DFT results

Formula & Space group & Method & Complexity factor of the electrons in HSE06 & Electron mass in HSE06, in the lightest direction [mₑ] & Electron mass in HSE06, in the heaviest direction [mₑ] & Least vertical distance from the electrons' band to the next, near its edge, in HSE06 [eV] & Assured complexity factor of the electrons in HSE06 & Assured density-of-states mass of the electrons in HSE06 [mₑ] \\
\hline
In5P3S3 & No. 8 & HSE06 hybrid DFT & 0.9 & 0.15 & 0.18 & 0.87 & 0.9 & 0.16 \\